First-principles data

## gaseous [PbF2]2
PBE0-D3(BJ) results
shortest Pb-F bond length (center to ligand): 2.043 angstrom
d_max(Pb-F), center to ligand: 2.234 angstrom
IAO charge on the central Pb: 1.22 e
central-atom Pb charge from Bader charge analysis: 1.49 e
distance between the two central atoms: 3.572 angstrom